PW6B95-D3(BJ)//ωB97X-D3(BJ) run on gas-phase abstraction Ir(acac)(CO)2 + NH2 → Ir(CH3C(O)CHC(CH2)O)(CO)2 + NH3, acac: acetylacetonate (remark: the same calculation in ωB97M-V missed its lab check on transition metals' reaction enthalpies) finished: reaction enthalpy at 298 K = -57.7 kJ/mol
PBE0-D3(BJ) run on gas-phase reaction Mo(EtCp)(CO)2(NO) + NH3 → Mo(NH2)(CO)2(NO) + EtCpH (remark: not checked against measurements) finished: reaction enthalpy at 298 K = 204.4 kJ/mol, reaction entropy at 298 K and 1 bar = 56 J/(mol K)
ωB97M-V//ωB97X-D3(BJ) run on gas-phase ligand exchange Rh(Me-amd)(CO)2 + BH3 → RhH(CO)2 + BH2N(C(CH3)(NCH3))(CH3), Me-amd: N,N'-dimethylacetamidinate (remark: not checked against measurements) finished: reaction enthalpy at 298 K = -16.0 kJ/mol, Gibbs energy of reaction at 100 °C and 1 bar = -34.0 kJ/mol, Gibbs energy of reaction at 200 °C and 1 bar = -39.2 kJ/mol, Gibbs energy of reaction at 300 °C and 1 bar = -44.3 kJ/mol, Gibbs energy of reaction at 400 °C and 1 bar = -49.5 kJ/mol
ωB97M(2)//PBE0-D3(BJ) run on gas-phase reaction Co(acac)2 + H2O → Co(OH)(acac) + Hacac, acac: acetylacetonato (remark: not checked against measurements) finished: reaction enthalpy at 298 K = 124.8 kJ/mol
ωB97M(2)//PBE0-D3(BJ) run on gas-phase reaction BiH2(OMe) → BiH3 + HCHO (remark: not checked against measurements) finished: reaction enthalpy at 298 K = 80.8 kJ/mol
CCSD(T)//ωB97X-D3(BJ) run on gas-phase ligand exchange CoCp(CO)2 + AlH3 → CoH(CO)2 + AlH2Cp (remark: not checked against measurements) finished: reaction enthalpy at 298 K = 211.7 kJ/mol
PW6B95-D3(BJ)//ωB97X-D3(BJ) run on gas-phase oxidative addition Rh(MeCp) + Si2H6 → Rh(MeCp)(SiH3)2 (remark: the same calculation in ωB97M-V missed its lab check on transition metals' reaction enthalpies) finished: reaction enthalpy at 298 K = -216.7 kJ/mol
PW6B95-D3(BJ)//ωB97X-D3(BJ) run on gas-phase oxidative addition of SiH2Cl2 to Rh(acac)(CO) to give RhH(SiHCl2)(acac)(CO), acac: acetylacetonate (remark: the same calculation in ωB97M-V missed its lab check on transition metals' reaction enthalpies) finished: reaction enthalpy at 298 K = -172.0 kJ/mol